Crystal & Symmetry & System & Method & Remark & Result \\
\hline
MoW3S8 & Imm2 & -2% biaxial strain in the (010) plane & r2SCAN+rVV10 & - & V/N 17.5 Å3/atom \\
MoSSe & - & 2D sheet, +1% equibiaxial in-plane strain & GFN1-xTB (tight binding) & without LO-TO splitting & maximum zone-center phonon frequency (no LO-TO splitting) 372 1/cm \\
Co₂Au₂In₃Al₃ & #6 & +2.4% (001) biaxial strain & MACE-MPA-0 (machine-learned potential) & - & E(ε) − E(0) 10.13 meV per atom; average in-plane normal stress (+ tensile, − compressive) 3.687 GPa \\
willemite-II Si₃N₄ & - & [001] axis strained by +3%, remaining dimensions unchanged & DFT (PBE) & - & average nearest-neighbor distance 1.770 Å; distance from nitrogen to the closest atom in its first coordination shell 1.769 Å; maximum first-shell bond length around nitrogen 1.775 Å \\
Pd₂CdAl₃ & #42 & - & DFT (PBE) & - & calculated energy gap 0.00 eV \\
ordered Ge₀.₂₅Si₀.₇₅C & #8 & - & DFT (PBEsol) & - & V/N 10.7 Å3/atom \\
Sm2NiAlO6 & P4/mmm & at 4.5 GPa & DFT (PBE) & - & calculated energy gap 0.00 eV \\
W₃Cr₃Ga₂ & #25 & - & DFT (PBEsol) & doubtful: it includes the strain energy of another functional's geometry & E_f 0.08 eV per atom \\
Cu₂NiSn & #6 & uniaxial [100] strain of -0.5% & DFT (PBEsol) & - & maximum first-shell bond length around copper 2.835 Å; average strain perpendicular to the loading direction 0.175 % \\
SnPtSe₂S₂ & - & 2D sheet & HSE06@PBE & - & calculated minimum vertical band gap 1.863 eV \\
TaNbO₅ & #11 & +1.5% (001) biaxial strain & DFT (PBE) & - & E(ε) − E(0) 8.043 meV per atom; average in-plane normal stress (+ tensile, − compressive) 6.394 GPa \\
AlTaSe₄ & #187 & - & r2SCAN+rVV10 & doubtful: it includes the strain energy of another functional's geometry & E_f -0.66 eV per atom \\
Sr₂ZrSnO₆ & #87 & - & r2SCAN meta-GGA & - & effective mass of electrons 0.54 mₑ \\
GeBi₂Sb₂Te₇ & #164 & uniaxial [112̄0] strain of -3% & rev-vdW-DF2 & - & V/N 32.1 Å3/atom \\
monoclinic Ag₂CO₃ & - & [010] axis strained by -2.4%, remaining dimensions unchanged & HSE06@PBE & - & calculated minimum vertical band gap 2.638 eV \\
TiNiCd & P-62m & - & optB86b-vdW & doubtful: it includes the strain energy of another functional's geometry & E_f -0.09 eV per atom \\